First-principles data

- monoclinic Cu3Sc5In2S10 (space group P2/m): r2SCAN+rVV10 crystallographic density Dx 4.09 g/cm^3, energy above the convex hull of competing phases 43 meV per atom, crystal binding energy relative to isolated atoms 4.99 eV per atom
- monoclinic (NO2)8(IF6)(PF6)7 (space group Pm), spin-unpolarized: HSE06+D3 crystallographic density Dx 2.65 g/cm^3
- epsilon-Ag3Sn: r2SCAN meta-GGA crystallographic density Dx 9.76 g/cm^3, energy above the convex hull of competing phases 19 meV per atom, crystal binding energy relative to isolated atoms 2.95 eV per atom, density of states at the Fermi level 0.26 per eV per atom; vs experiment: density 9.93 g/cm³ (Cu3Ti type (oP8))
- orthorhombic In2Se3 (space group Cmc21): r2SCAN meta-GGA crystallographic density Dx 5.46 g/cm^3, energy above the convex hull of competing phases -19 meV per atom, crystal binding energy relative to isolated atoms 3.16 eV per atom; vs experiment: In2Se3 (orthorhombic): density 5.67 g/cm³; In2Se3 (phase not stated): cohesive energy 3.05 eV per atom (heats of formation)
- Hg2Pt2O7 (space group Fd-3m): SCAN crystallographic density Dx 11.43 g/cm^3, density of states at the Fermi level 0.53 per eV per atom
- monoclinic Zr5Ge3Te (space group C2/c): r2SCAN meta-GGA crystallographic density Dx 7.27 g/cm^3, energy above the convex hull of competing phases 14 meV per atom, crystal binding energy relative to isolated atoms 5.63 eV per atom, density of states at the Fermi level 0.42 per eV per atom
- monoclinic Ca2Th3Hf5N10 (space group C2/m), spin-unpolarized: r2SCAN meta-GGA crystallographic density Dx 11.00 g/cm^3, crystal binding energy relative to isolated atoms 6.88 eV per atom, density of states at the Fermi level 0.255 per eV per atom
- MnP-type PdGe (space group Pnma): r2SCAN meta-GGA crystallographic density Dx 9.21 g/cm^3, energy above the convex hull of competing phases -30 meV per atom, crystal binding energy relative to isolated atoms 4.40 eV per atom, density of states at the Fermi level 0.25 per eV per atom
- CaLuTl2 (space group P4/mmm): r2SCAN meta-GGA crystallographic density Dx 9.64 g/cm^3, energy above the convex hull of competing phases 21 meV per atom, crystal binding energy relative to isolated atoms 3.05 eV per atom, density of states at the Fermi level 0.53 per eV per atom
- orthorhombic Ti11Si6Te2 (space group Cmce): r2SCAN meta-GGA crystallographic density Dx 5.11 g/cm^3, energy above the convex hull of competing phases 21 meV per atom, crystal binding energy relative to isolated atoms 5.22 eV per atom, density of states at the Fermi level 0.59 per eV per atom
- monoclinic Ni7CuGeSi3 (space group Pm): r2SCAN meta-GGA crystallographic density Dx 7.94 g/cm^3, energy above the convex hull of competing phases 39 meV per atom, crystal binding energy relative to isolated atoms 4.93 eV per atom, density of states at the Fermi level 0.43 per eV per atom
- RhAuZn2 (space group Fm-3m): r2SCAN meta-GGA crystallographic density Dx 12.53 g/cm^3, energy above the convex hull of competing phases 61 meV per atom, crystal binding energy relative to isolated atoms 3.30 eV per atom, density of states at the Fermi level 0.53 per eV per atom
- tetragonal Ti2WRu5B2 (space group P4/mbm): r2SCAN meta-GGA crystallographic density Dx 10.43 g/cm^3, energy above the convex hull of competing phases -12 meV per atom, crystal binding energy relative to isolated atoms 6.67 eV per atom, density of states at the Fermi level 0.20 per eV per atom
- monoclinic Sr5Nb2O10 (space group P21): r2SCAN+rVV10 crystallographic density Dx 5.03 g/cm^3, crystal binding energy relative to isolated atoms 6.22 eV per atom
- orthorhombic Pt3Au2 (space group Cmcm): r2SCAN meta-GGA crystallographic density Dx 20.06 g/cm^3, energy above the convex hull of competing phases 40 meV per atom, crystal binding energy relative to isolated atoms 4.74 eV per atom, density of states at the Fermi level 0.98 per eV per atom
- tetragonal ZrVN (space group P4/nmm): r2SCAN meta-GGA crystallographic density Dx 6.78 g/cm^3, energy above the convex hull of competing phases -54 meV per atom, crystal binding energy relative to isolated atoms 6.41 eV per atom, density of states at the Fermi level 0.35 per eV per atom
- cubic PbGeClF3 (space group P213): r2SCAN+rVV10 crystallographic density Dx 5.54 g/cm^3, energy above the convex hull of competing phases 43 meV per atom, crystal binding energy relative to isolated atoms 4.00 eV per atom
- hexagonal ordered W0.5Mo1.5N3 (space group P63/mcm): r2SCAN meta-GGA crystallographic density Dx 8.62 g/cm^3, energy above the convex hull of competing phases -38 meV per atom, crystal binding energy relative to isolated atoms 5.93 eV per atom, density of states at the Fermi level 0.02 per eV per atom
- hexagonal Fe6BAs2 (space group P-62m): r2SCAN meta-GGA crystallographic density Dx 7.83 g/cm^3, energy above the convex hull of competing phases 66 meV per atom, crystal binding energy relative to isolated atoms 4.50 eV per atom, density of states at the Fermi level 0.47 per eV per atom
- orthorhombic CsBa4O4 (space group Cmcm): r2SCAN+rVV10 crystallographic density Dx 4.47 g/cm^3, energy above the convex hull of competing phases 83 meV per atom, crystal binding energy relative to isolated atoms 4.78 eV per atom, density of states at the Fermi level 0.15 per eV per atom
- half-Heusler ScPtSb: r2SCAN meta-GGA crystallographic density Dx 9.38 g/cm^3, energy above the convex hull of competing phases -265 meV per atom, crystal binding energy relative to isolated atoms 5.37 eV per atom
- monoclinic Mg7Cd8SnSi16P32 (space group P2), spin-unpolarized: r2SCANh crystallographic density Dx 3.24 g/cm^3
- monoclinic Lu3ThV4O12 (space group Pm): r2SCAN meta-GGA crystallographic density Dx 8.48 g/cm^3, energy above the convex hull of competing phases 32 meV per atom, crystal binding energy relative to isolated atoms 6.86 eV per atom, density of states at the Fermi level 0.12 per eV per atom
- Be2SiC2 (space group P42/nmc): r2SCAN+rVV10 crystallographic density Dx 2.85 g/cm^3, crystal binding energy relative to isolated atoms 5.72 eV per atom
- Na2Si2O5 (space group P21/c): r2SCAN meta-GGA crystallographic density Dx 2.59 g/cm^3, energy above the convex hull of competing phases -11 meV per atom, crystal binding energy relative to isolated atoms 5.58 eV per atom; vs experiment: density 2.48 g/cm³ (natrosilite (β), measured specific gravity)
- orthorhombic LaMnTi2O6 (space group Pmc21): r2SCAN meta-GGA crystallographic density Dx 5.45 g/cm^3, energy above the convex hull of competing phases 65 meV per atom, crystal binding energy relative to isolated atoms 6.50 eV per atom
- rhombohedral Ti2PTeS (space group R3m): r2SCAN+D3 crystallographic density Dx 4.88 g/cm^3, energy above the convex hull of competing phases 49 meV per atom, density of states at the Fermi level 0.44 per eV per atom
- orthorhombic K2AgVSe4 (space group Fddd): r2SCAN+rVV10 crystallographic density Dx 4.10 g/cm^3, crystal binding energy relative to isolated atoms 3.58 eV per atom
- Tl2Ga2Se3S (space group C2/c): r2SCAN meta-GGA crystallographic density Dx 6.07 g/cm^3, energy above the convex hull of competing phases 0 meV per atom, crystal binding energy relative to isolated atoms 3.26 eV per atom
- orthorhombic CuAlS2 (space group Pna21): r2SCAN+rVV10 crystallographic density Dx 3.52 g/cm^3, energy above the convex hull of competing phases 7 meV per atom, crystal binding energy relative to isolated atoms 4.47 eV per atom; vs experiment: CuAlS2 (I-42d): density 3.45 g/cm³
- tetragonal SrPdBN (space group P4/nmm): r2SCAN meta-GGA crystallographic density Dx 6.13 g/cm^3, energy above the convex hull of competing phases 17 meV per atom, crystal binding energy relative to isolated atoms 5.21 eV per atom, density of states at the Fermi level 0.05 per eV per atom
- double perovskite LiLa2TaO6: r2SCAN meta-GGA crystallographic density Dx 7.21 g/cm^3, energy above the convex hull of competing phases 3 meV per atom, crystal binding energy relative to isolated atoms 6.84 eV per atom